Calculated properties

Compound; Symmetry; System; Functional; Remark; Result
a regular Zn-O bond near the interface of amorphous HfO2 on amorphous In3GaZn2O8; -; 0.9 Å into the amorphous HfO2 from interface 1, total charge 0, reaction: among the atoms of Zn-O + HF, a step that breaks O-H and Hf-O and forms Zn-O, O-Hf and O-H; RPBE; "one path at one site in one model; a more direct path may be much lower; more than one step, with one saddle converged; not checked against measurements"; "forward barrier 1.07 eV; reverse barrier 1.58 eV"
monoclinic HfO2; P21/c; Au on Hf's site, net spin 1 μB at charge 0 and 0 μB at charge -1; DFT (r2SCAN); "one charge is never the lowest (negative U); such barriers missed their lab check, and real ones can be far lower"; classical capture barrier from the configuration-coordinate curves (electron capture at charge 0) 1.51 eV
amorphous 1:4:1 indium-gallium-zinc oxide; -; "O atom (neighbours Ga at 1.91 Å (which has 5 O), Ga at 1.98 Å (6 O), In at 2.13 Å (5 O); 2.95 Å from the defect) at an O vacancy holding one H (charge -1; as H on metal; the missing O was bonded to 3 Ga; nearest metals Ga at 1.8 Å, Ga at 2.2 Å, Ga at 2.4 Å, Ga at 2.8 Å and Zn at 3.2 Å)"; HSE06 on r²SCAN geometries; "such values missed their lab check; a learned potential made the glass; it may ionize in a larger cell; metals trap two of the electrons, and in HSE06 such forms are almost never as stable as charge +1"; "quadrupole coupling C_Q of ¹⁷O 4.76 MHz; field-gradient asymmetry η 0.30"
gas-phase reaction SiF3(NHiPr) → SiHF3 + HN=CMe2; -; -; ωB97M(2)//PBE0-D3(BJ); not checked against measurements; activation enthalpy at 298 K (one step) 291.3 kJ/mol
Ge(110) surface with its remaining dangling bonds terminated by H; -; reaction SiHCl3(g) → SiHCl2* + Cl* (dissociative adsorption) at two bonded surface atoms (bare Ge and bare Ge), 1.36 nm² slab cell; transition-state theory on rev-vdW-DF2//r²SCAN+rVV10; r2SCAN+rVV10 missed its lab check on barriers; "log10 of the rate of crossing the barrier in s⁻¹ (from the gas at 1 Torr, per free site, 300 °C) -1.9; log10 of the rate of crossing the barrier in s⁻¹ (from the gas at 1 Torr, per free site, 400 °C) -1.4; log10 of the rate of crossing the barrier in s⁻¹ (from the gas at 1 Torr, per free site, 500 °C) -1.1; log10 of the rate constant of crossing the barrier in s⁻¹ (from the adsorbed state, 300 °C) 6.9; log10 of the rate constant of crossing the barrier in s⁻¹ (from the adsorbed state, 400 °C) 7.6; log10 of the rate constant of crossing the barrier in s⁻¹ (from the adsorbed state, 500 °C) 8.1"
aqueous oxidation of the Si-H bond of Si(SiH3)2F-H (a cluster model of silicon) by H2O2 with HF; -; microsolvated by 3 additional waters, 1 M etchant with its components preassociated, oxidation in a single step; ωB97M-V/C-PCM//B3LYP-D4; this method missed its lab check; "Gibbs energy barrier at 25 °C (largest rise from the reactants or any minimum reached first) 109.3 kJ/mol; log10 of the Eyring rate per bond in s⁻¹ (25 °C, 1 mol/L of preassociated etchant) -6.4"
stepped H-covered Si(001)-(2×1) with SB steps of the nonrebonded type; -; "reaction Si2H6(g) + H* → Si2H5* + H2(g) (exchange with a surface group; the molecule's Si atom gives one of its own H atoms to the leaving group, and takes the surface's) at a surface Si atom at a step's edge, 4.73 nm² slab cell"; transition-state theory on r²SCAN+rVV10; not checked against measurements; "log10 of the rate of crossing the barrier in s⁻¹ (from the gas at 1 Torr, per free site, 400 °C) -9.8; log10 of the rate of crossing the barrier in s⁻¹ (from the gas at 1 Torr, per free site, 600 °C) -6.5; log10 of the rate of crossing the barrier in s⁻¹ (from the gas at 1 Torr, per free site, 800 °C) -4.5; log10 of the rate of crossing the barrier in s⁻¹ (from the gas at 1 Torr, per free site, 1000 °C) -3.0; log10 of the rate constant of crossing the barrier in s⁻¹ (from the adsorbed state, 400 °C) -1.6; log10 of the rate constant of crossing the barrier in s⁻¹ (from the adsorbed state, 600 °C) 1.9"
gaseous YI; -; name: yttrium monoiodide; ωB97M-V//ωB97X-D3(BJ); -; "change in the cation's energy on relaxing from the neutral's geometry 0.01 eV; change in the anion's energy on relaxing from the neutral's geometry -0.21 eV"
a-SiO2 with a surface OH coverage of 4.1 per nm²; -; reaction O-H* + SiMe2Cl2 → O-SiMe2Cl* + HCl (SiMe2Cl2 = dichlorodimethylsilane), in-plane cell area 1.45 nm², pressure of the gas 10 Pa; transition-state theory on HSE06-D3(BJ)//r²SCAN+rVV10; "r2SCAN+rVV10 missed its lab check on sticking probabilities; one patch of a glass that a learned potential made; the reference surface relaxed to a lower form; the slab has a lower form"; "log10 of the reverse rate constant in s⁻¹ (250 °C) 2.0; log10 of the reaction probability per collision (250 °C) -8.1"
NO adsorbed on Cu(111); -; -; r²SCAN+rVV10//rev-vdW-DF2; the same calculation in rev-vdW-DF2 missed its lab check on binding energies; "harmonic free energy of adsorption at 10 Pa (200 °C) -0.12 eV; harmonic free energy of adsorption at 10 Pa (300 °C) 0.12 eV; harmonic free energy of adsorption at 10 Pa (400 °C) 0.36 eV"
CH3N(CH2)CH2CHN(C)CH3(ads) → CH3N(C)CHCH2N(CH2)CH2(ads) + H(ads) on CoAl(110) with mixed Al/Co termination; -; -; harmonic transition-state theory on RPBE//rev-vdW-DF2; -; "log10 of the forward rate constant in s⁻¹ (200 °C) 5.1; log10 of the forward rate constant in s⁻¹ (300 °C) 6.5; log10 of the forward rate constant in s⁻¹ (400 °C) 7.5; log10 of the backward rate constant in s⁻¹ (300 °C, per site at unit coverages) 5.3"
cubic scandium trialuminide; No. 221; superlattice intrinsic stacking fault on the (111) plane, displacement vector 1/3[-1-12], under 2% biaxial compression in the fault plane; LDA on r²SCAN geometries; the same calculation in r2SCAN missed its lab check; fault energy 302 mJ/m²